Simulation summary

C at the asymmetric 61.9° grain boundary (1 -5 5)/(-7 -1 1) (Σ17) in bcc Mo (lowest configuration found in the search, areal density 5.64 solute atoms/nm²) was studied in RPBE (remark: not checked against measurements; a lower structure may exist), where its segregation energy from its most stable site in bulk Mo (negative if bound) (mean per solute atom) equals -1.88 eV.